1. TiN(111):F (one F in each N site of the next layer to grow), reaction MoOCl4 → MoCl4* + O* (in which further bonds part too), 0.93 nm² periodic slab model: optB88-vdW//r2SCAN+rVV10 (remark: r2SCAN+rVV10 missed its lab check on barriers; a structure isn't fully relaxed; includes a rearrangement of the surface; its electronic state is in doubt; other bonds change too; the path was followed in a higher electronic state; the saddle may be that of another motion) energy barrier with respect to the adsorbed state 0.36 eV
2. aminated monoclinic HfO₂(001) surface with 3.8 NH₂ and 3.8 OH groups per nm² (all in bridging sites), reaction MoO2Cl2 → MoO2Cl(H)* + Cl* (addition of the surface's O-H to its oxo ligand, with what it took from the surface in brackets, in which further bonds part too), 1.06 nm² periodic slab model: HSE06-D3(BJ)//r2SCAN+rVV10 (remark: r2SCAN+rVV10 missed its lab check on barriers; a lower path may exist; the saddle may be that of another motion; the slab has a lower form) energy barrier with respect to the adsorbed state 1.46 eV, TS energy relative to separated reactants -0.68 eV
3. F/NH-terminated amorphous Si₃N₄ (4.3 F nm⁻², 4.3 NH nm⁻²), reaction Hf(OtBu)4 → Hf(OtBu)3* + OtBu* (opening one of the surface's Si-N bonds; Hf(OtBu)4 = tetrakis(tert-butoxo)hafnium), 1.16 nm² periodic slab model: ωB97M-V//r2SCAN+rVV10 (remark: r2SCAN+rVV10 missed its lab check on barriers; a higher saddle may lie on the way; crowded by its periodic images; its edge-sharing tetrahedra may be unusually reactive; one patch of a glass that a learned potential made; the slab has a lower form) energy barrier with respect to the adsorbed state 0.58 eV, TS energy relative to separated reactants -0.83 eV
4. bare Ru(0001), reaction Ru(acac)3 → C15H20O6Ru* + H* (by C-H scission; Ru(acac)3 = tris(acetylacetonato)ruthenium), 1.57 nm² cell: optB88-vdW//r2SCAN+rVV10 (remark: r2SCAN+rVV10 missed its lab check on barriers; crowded by its periodic images; the adsorbed molecule has a nearly broken bond) energy barrier with respect to the adsorbed state 1.20 eV